DFT results

Within r²SCAN, the lithium manganese chloride Li₂MnCl₄ in I4̄ is found to have a volume of 23.5 Å³/atom.
Within HSE06, Pt4NiCu3 in P4/mmm (+3% uniaxial strain along [100]) is found to have a calculated band gap of 0.00 eV.
Within PBEsol+D3(BJ), In₃Ba₂SrAsSb₂ in Amm2 (remark: doubtful: it includes the strain energy of another functional's geometry) is found to have a formation energy of -0.62 eV/atom.
Mg3NiO4 in Cmmm was studied in PBEsol, where its bulk modulus equals 171 GPa.